Calculations on the reaction RuO3(OH)* + H* → RuO3* + H2O* on Ru(10-11) with r2SCAN+rVV10//rev-vdW-DF2 (remark: the same calculation in rev-vdW-DF2 missed its lab check; a bond is so stretched that an adsorbate may be little more than its pieces; the saddle is only one stage's, and another may be higher; the barrier may be far too high, as the path may not begin at the reactant's lowest pose; the path may not begin at the reactant's pose; DFT didn't follow the whole path) yield an E_a relative to separately adsorbed reactants of 1.31 eV. Calculations on the step in which adsorbed C2H2 and adsorbed O react to give adsorbed CHC and adsorbed OH on Mo(110) with r2SCAN+rVV10//rev-vdW-DF2 (remark: the same calculation in rev-vdW-DF2 missed its lab check) yield an E_a relative to separately adsorbed reactants of 1.82 eV.